Cmcm TiSi2(001) on P42/mbc PdSe(100); r²SCAN+rVV10 with HSE06 band edges (remark: this method failed a lab check: a barrier's change between two metals on one substrate); electron barrier 0.16 eV; hole barrier 0.75 eV